Calculated properties

Q: What does LDA give for Y3Pd2Cd4 (space group C2/m)?
A: The DOS near E_F (about ±0.4 eV) is 0.498 states/eV per atom.

Task: estimate the PBEsol result for the (110) surface of Pd4AgO8 (space group C2/m) (15.6 Å film).
Answer: DOS near E_F (about ±0.2 eV) 0.466 states/eV per atom

Q: What does HSE06 give for cubic Mo₃Pd₂N(001) surface (space group #213) (t_film = 6.8 Å)?
A: The calculated E_gap is 0.0 eV.

Q: What does PBEsol give for orthorhombic Sc₃As₂Se(100) surface (space group #71) (t_film = 7.6 Å)?
A: The DOS near E_F (about ±0.2 eV) is 0.459 states/eV per atom.

Task: estimate the mBEEF result for tetragonal Sc₂HfIn(110) surface (space group #123) (t_film = 4.6 Å).
Answer: work function 3.7 eV

Task: estimate the PET-OMat-S (machine-learned potential) result for a Si-on-Ga substitution (Si_{Ga}) in cubic CrIrGa₂ (space group #225) (on 1 of 16 sublattice sites).
Answer: energy of substitution 0.0 eV

Q: What does optB88-vdW give for hexagonal HfCu₂(112̄0) surface (space group #191) (t_film = 10.6 Å) (remark: doubtful: it includes the strain energy of another functional's geometry)?
A: The surface energy σ is 2.1 J/m².

Task: estimate the rev-vdW-DF2 result for orthorhombic CrGaS₃ (space group #36).
Answer: maximum spin magnetic moment on a single atom 2.854 Bohr magnetons

Task: estimate the r2SCAN+D3(BJ)-ATM+SOC result for an As-on-Ge substitution (As_{Ge}) (site 1 of 3) in tetragonal Ba₂Mg₃AlGe₄ (space group #115) (dopant: As, 25%).
Answer: DOS near E_F (about ±0.4 eV) 0.204 states/eV per atom

Task: estimate the rVV10 result for a 2D form of orthorhombic TaWS₄ (space group #59) (2-layer slab).
Answer: work function 6.0 eV

Task: estimate the HSE06 result for trigonal Hg₂ZnSTe₂ (space group #156).
Answer: calculated E_gap 0.0 eV

Q: What does PBEsol give for tetragonal La₂Ir₄CuAs₃ (space group #115)?
A: The DOS near E_F (about ±0.4 eV) is 0.450 states/eV per atom.

Task: estimate the mBEEF result for monoclinic Hf₄ZrTiN₂ (space group #12) (remark: doubtful: it includes the strain energy of another functional's geometry).
Answer: mixing enthalpy with respect to Immm Hf₂TiN and Immm Hf₂ZrN 16.61 meV atom⁻¹

Q: What does r²SCAN give for tetragonal V₅WRu₄(110) surface (space group #123) (t_film = 4.2 Å)?
A: The calculated E_gap is 0.0 eV.

Task: estimate the r2SCAN+rVV10 result for ZrScAl6 (space group Fm-3m) (remark: doubtful: it includes the strain energy of another functional's geometry).
Answer: mixing enthalpy with respect to Pm3̄m ScAl₃ and Pm3̄m ZrAl₃ -7.423 meV atom⁻¹

Task: estimate the r²SCAN result for hexagonal ScAuIn(112̄0) surface (space group #187) (t_film = 11.6 Å).
Answer: mean NN distance 2.797 Å, film thickness t from the outermost nuclear positions 10.13 Å and minimum atomic pair distance r_min 2.647 Å